Calculated properties

Calculations on Ge2NiRuSm (I-4m2) with DFT (r2SCAN) yield a near-Fermi-level density of states (DOS, window half-width ≈ 0.2 eV) of 1.215 states/eV per atom, a spin polarization P close to the Fermi level of 65.97 % and a maximum site-projected spin moment of 5.545 μB.

Calculations on F2O2Pd (P-1) (biaxial ε_∥ = +1.6%, (100) plane) with rev-vdW-DF2 (remark: doubtful) yield a hole effective mass m_h* harmonically averaged over directions of 3.260 mₑ.

Calculations on AgAu3Pd4V4 (C2) (biaxial ε_∥ = +1%, (001) plane) with DFT-PBEsol (remark: doubtful) yield a longest V bond length in the first coordination shell of 2.837 angstrom and an ε_⊥ (normal to the (001) plane) of -0.969 %.

Calculations on Rb2LiNiF6 (Fm-3m) (spins alternating (111) planes) with DFT (r2SCAN) (remark: doubtful: it includes the strain energy of another functional's geometry) yield a total energy relative to the FM-initialised calculation of 21.27 meV per Ni atom.

With DFT-PBEsol, we obtain for CaO3Zr (I4/mcm) an effective mass of electrons of 0.87 mₑ.

With evGW0@r2SCAN, we obtain for Al2B2GaP5 (R3m) (fixed GaAl2B2As5 cell) a computed minimum vertical band gap of 1.708 eV and a median optical transition energy of 5.630 eV.

Calculations on Sc6Zn5Al (Cmmm) with DFT-PBEsol yield a near-Fermi-level density of states (DOS, window half-width ≈ 0.4 eV) of 0.791 states/eV per atom.

Calculations on MoTi4 (R-3m) with PET-OMat-S (machine-learned potential) yield an elastic constant C44 of 26.21 GPa, a ν_VRH of 0.387, a longitudinal sound speed in the polycrystalline material of 5.260 km s⁻¹, a transverse acoustic velocity v_T in polycrystalline form of 2.255 km s⁻¹ and a Debye temperature from elastic wave velocities of 296.6 K. As measured, Ti0.8Mo0.2 (alloy, bcc (β), Im-3m) has a Debye temperature of 305 K (calorimetric, low-temperature specific heat).

With SCAN+rVV10, we obtain for GaBN2 (P-4m2) an effective mass of electrons of 0.46 mₑ.

With HSE06+D3, we obtain for S2Se2Te2W3 (P3m1) a length of lattice vector a of 3.296 angstrom, a length of lattice vector c of 20.41 angstrom, a volumetric mass density of 8.895 g/cm³, an avg. NN distance r_NN of 2.508 angstrom, a shortest W–X distance (X in the first shell) of 2.409 angstrom and a longest W bond length in the first coordination shell of 2.690 angstrom.

Calculations on MgSc2Fe (P4/mmm) (+2% biaxial strain in the (001) plane) with SevenNet-0 (machine-learned potential) yield an average volume per atom of 20 Å³ per atom.

With LDA (VWN), we obtain for Pt4Sc5Sn (P4/mmm) (uniaxial strain ∥ [100]: +0.8%) a near-Fermi-level density of states (DOS, window half-width ≈ 0.2 eV) of 0.667 states/eV per atom.

Calculations on AgAl4Co2Ir (R-3m) (fixed IrCo2NiAl4 cell) with DFT (r2SCAN) yield a near-Fermi-level density of states (DOS, window half-width ≈ 0.2 eV) of 0.621 states/eV per atom.

With r2SCAN+rVV10, we obtain for GeMo2Se6 (C2/m) an enthalpy of formation of -0.5 eV per atom.

Calculations on ordered CdS0.8Te0.2 (I-4) with SevenNet-0 (machine-learned potential) yield a frequency of the lowest Γ-point optical mode (negative values denote imaginary frequencies) of 41.76 cm-1.

Calculations on FeO4Ru (Imm2) with DFT (LDA) (remark: doubtful: it includes the strain energy of another functional's geometry) yield an enthalpy of formation of -1.6 eV per atom.